Calculated properties

formula, system, method, remark, charge state stable for all Fermi levels in the Si band gap [e]
an O vacancy near the interface of SiO2 on Si(001), "3.9 Å into the amorphous SiO2 from interface 2, at a site bonded to 2 Si", DFT-HSE06, one site in one model; shallow levels aren't counted, 0.00